Simulation summary

Calculations on the (110) surface of Co4PtNi4 (space group I4/mmm) (10.6 Å film) with DFT-PBEsol yield a work function of 4.98 eV.
With DD-r²SCANH, we obtain for O9PbSr3Zr2 (space group P-3m1) a theoretical band gap of 5.76 eV.
With hybrid DFT (HSE06), we obtain for a Zn dopant on an In site (Zn_In) (next to 1 In and 11 Pd) in In3Pd13 (space group Amm2) (1 in 6) a density of states within about 0.4 eV of the Fermi level of 0.481 states/eV per atom.
With BEEF-vdW, we obtain for Au3Bi2Sn2 (space group C2/m) (remark: doubtful: it includes the strain energy of another functional's geometry) a formation energy of -0.03 eV/atom.
Calculations on a vanadium dopant on a Nb site in Nb3S4 (space group P63/m) (1 in 12) with DFT-PBEsol yield a substitution energy of 0.42 eV.
Calculations on a Ge dopant on a P site (Ge_P) in rock salt InP (1 in 16) with DFT (LDA) yield a density of states within about 0.4 eV of the Fermi level of 0.513 states/eV per atom.
With PBEsol+DMFT, we obtain for Ca6S8V (space group Fm-3m) a largest lasting moment of a d shell in the paramagnet of 1.103 μB and a largest instantaneous moment of a d shell of 1.743 μB.
With HSE12s, we obtain for MoSe3SnTe (space group Pm) a theoretical band gap of 0.00 eV.
Calculations on a film, in (11-20) orientation, of CaGaRhSr (about 11 Å thick (on the ordered crystal's own axes), with Al for the outermost Ga) with DFT-PBEsol yield a mean distance to the nearest neighbour of 2.699 Å, a height between the outermost atoms of 8.659 Å and a distance from a replaced site to the nearest atom of the rest of the film of 2.393 Å.
With DFT (LDA), we obtain for ScPdCu2Ni2 (space group Imm2) a density of states within about 0.4 eV of the Fermi level of 0.819 states/eV per atom.
With DFT-PBEsol, we obtain for the (10-10) face of Al2CIn (space group P63/mmc) (13.5 Å film) a surface energy of 1.43 J/m2.
With DFT-PBEsol, we obtain for a C dopant on a B site (C_B) in tetragonal BCr2 (1 in 8) a substitution energy of 1.01 eV.